Simulation summary

IrO$_2$/o-Hf$_{0.5}$Zr$_{0.5}$O$_2$/IrO$_2$ stack in short circuit ((001)-oriented Pca2_1 film, O-terminated (100) electrodes), 8 cation planes thick, ordered alloy, rutile IrO2 strained to fit the film, abrupt single-domain model, polarization counted from cubic fluorite, with 1/2 O removed for each outermost cation at its top interface, polarized toward the top interface, at the interface that the polarization points away from by r²SCAN+rVV10 (remark: not checked against measurements; an electrode reconstructed; the film became distorted at an interface; the film reconstructed here) => areal density of Hf(film)–O(electrode) contacts 6.3 per nm², shortest contact distance between film Hf and electrode O atoms 2.14 Å, average Hf–O contact length (Hf in the film, O in the electrode) 2.39 Å, areal density of Zr(film)–Ir(electrode) contacts 7.6 per nm², shortest contact distance between film Zr and electrode Ir atoms 2.88 Å, average Zr–Ir contact length (Zr in the film, Ir in the electrode) 3.38 Å